Calculated properties

Q: What does r²SCAN give for BaAuGa3 (space group I4mm, tetragonal)?
A: The orbital-resolved DOS at EF for Ba 5d (eV⁻¹ per Ba atom) is 0.46, the orbital-resolved DOS at EF for Au 5d (eV⁻¹ per Au atom) is 0.089, the orbital-resolved DOS at EF for Ga 4s (eV⁻¹ per Ga atom) is 0.059 and the orbital-resolved DOS at EF for Ga 4p (eV⁻¹ per Ga atom) is 0.37.

Task: estimate the r²SCAN result for Ta4V2Si3C3 (space group C2/c).
Answer: orbital-resolved DOS at EF for Ta 5d (eV⁻¹ per Ta atom) 0.50, orbital-resolved DOS at EF for V 3d (eV⁻¹ per V atom) 1.07, orbital-resolved DOS at EF for Si 3p (eV⁻¹ per Si atom) 0.23 and orbital-resolved DOS at EF for C 2p (eV⁻¹ per C atom) 0.079

Q: What does r²SCAN give for Rh2TaSi (space group I4/mmm, tetragonal)?
A: The orbital-resolved DOS at EF for Rh 4d (eV⁻¹ per Rh atom) is 0.57, the orbital-resolved DOS at EF for Ta 5d (eV⁻¹ per Ta atom) is 0.76 and the orbital-resolved DOS at EF for Si 3p (eV⁻¹ per Si atom) is 0.27.

Q: What does r²SCAN+rVV10 give for barium tritelluride (space group Pmma, orthorhombic)?
A: The orbital-resolved DOS at EF for Ba 5d (eV⁻¹ per Ba atom) is 0.041, the orbital-resolved DOS at EF for Te 5s (eV⁻¹ per Te atom) is 0.010 and the orbital-resolved DOS at EF for Te 5p (eV⁻¹ per Te atom) is 0.14.

Task: estimate the r²SCAN result for Ho4RhIn (space group F-43m).
Answer: orbital-resolved DOS at EF for Ho 5d (eV⁻¹ per Ho atom) 0.51, orbital-resolved DOS at EF for Rh 4d (eV⁻¹ per Rh atom) 0.13, orbital-resolved DOS at EF for In 5s (eV⁻¹ per In atom) 0.008 and orbital-resolved DOS at EF for In 5p (eV⁻¹ per In atom) 0.24

Q: What does r²SCAN give for Hf6Co5Ni (space group Immm, orthorhombic)?
A: The orbital-resolved DOS at EF for Hf 5d (eV⁻¹ per Hf atom) is 0.55, the orbital-resolved DOS at EF for Co 3d (eV⁻¹ per Co atom) is 0.22 and the orbital-resolved DOS at EF for Ni 3d (eV⁻¹ per Ni atom) is 0.60.

Task: estimate the r²SCAN result for SrCa2Pt9 (space group R-3m, rhombohedral).
Answer: orbital-resolved DOS at EF for Sr 4d (eV⁻¹ per Sr atom) 0.15, orbital-resolved DOS at EF for Ca 3d (eV⁻¹ per Ca atom) 0.087 and orbital-resolved DOS at EF for Pt 5d (eV⁻¹ per Pt atom) 0.51

Task: estimate the r²SCAN result for Sc5MgAg4 (space group P4/mmm, tetragonal).
Answer: orbital-resolved DOS at EF for Sc 3d (eV⁻¹ per Sc atom) 1.11 and orbital-resolved DOS at EF for Ag 4d (eV⁻¹ per Ag atom) 0.076

Task: estimate the r²SCAN result for NiRh3 (space group I4/mmm, tetragonal).
Answer: orbital-resolved DOS at EF for Ni 3d (eV⁻¹ per Ni atom) 1.17 and orbital-resolved DOS at EF for Rh 4d (eV⁻¹ per Rh atom) 0.94

Task: estimate the r²SCAN result for Sc3RhIn2 (space group Cmmm, orthorhombic).
Answer: orbital-resolved DOS at EF for Sc 3d (eV⁻¹ per Sc atom) 0.67, orbital-resolved DOS at EF for Rh 4d (eV⁻¹ per Rh atom) 0.50, orbital-resolved DOS at EF for In 5s (eV⁻¹ per In atom) 0.029 and orbital-resolved DOS at EF for In 5p (eV⁻¹ per In atom) 0.31

Task: estimate the r²SCAN result for Fe3GaAs (space group P-6m2, hexagonal).
Answer: orbital-resolved DOS at EF for Fe 3d (eV⁻¹ per Fe atom) 0.62, orbital-resolved DOS at EF for Ga 4s (eV⁻¹ per Ga atom) 0.041, orbital-resolved DOS at EF for Ga 4p (eV⁻¹ per Ga atom) 0.19, orbital-resolved DOS at EF for As 4s (eV⁻¹ per As atom) 0.026 and orbital-resolved DOS at EF for As 4p (eV⁻¹ per As atom) 0.27

Q: What does r²SCAN give for W3Mo (space group Fm-3m)?
A: The orbital-resolved DOS at EF for W 5d (eV⁻¹ per W atom) is 0.36 and the orbital-resolved DOS at EF for Mo 4d (eV⁻¹ per Mo atom) is 0.48.

Task: estimate the r²SCAN result for Ca2RhPt2 (space group Immm).
Answer: orbital-resolved DOS at EF for Ca 3d (eV⁻¹ per Ca atom) 0.10, orbital-resolved DOS at EF for Rh 4d (eV⁻¹ per Rh atom) 0.54 and orbital-resolved DOS at EF for Pt 5d (eV⁻¹ per Pt atom) 0.24

Q: What does r²SCAN give for LaMg2PtSn (space group I4mm, tetragonal)?
A: The orbital-resolved DOS at EF for La 5d (eV⁻¹ per La atom) is 0.66, the orbital-resolved DOS at EF for La 4f (eV⁻¹ per La atom) is 0.077, the orbital-resolved DOS at EF for Pt 5d (eV⁻¹ per Pt atom) is 0.18, the orbital-resolved DOS at EF for Sn 5s (eV⁻¹ per Sn atom) is 0.027 and the orbital-resolved DOS at EF for Sn 5p (eV⁻¹ per Sn atom) is 0.48.

Task: estimate the r²SCAN result for ScMnRu2C (space group P4/mmm, tetragonal).
Answer: orbital-resolved DOS at EF for Sc 3d (eV⁻¹ per Sc atom) 0.12, orbital-resolved DOS at EF for Mn 3d (eV⁻¹ per Mn atom) 0.43, orbital-resolved DOS at EF for Ru 4d (eV⁻¹ per Ru atom) 0.61 and orbital-resolved DOS at EF for C 2p (eV⁻¹ per C atom) 0.080

Task: estimate the r²SCAN+rVV10 result for AuSn2Bi (space group Cmcm, orthorhombic).
Answer: orbital-resolved DOS at EF for Au 5d (eV⁻¹ per Au atom) 0.091, orbital-resolved DOS at EF for Sn 5s (eV⁻¹ per Sn atom) 0.090, orbital-resolved DOS at EF for Sn 5p (eV⁻¹ per Sn atom) 0.31, orbital-resolved DOS at EF for Bi 6s (eV⁻¹ per Bi atom) 0.031 and orbital-resolved DOS at EF for Bi 6p (eV⁻¹ per Bi atom) 0.37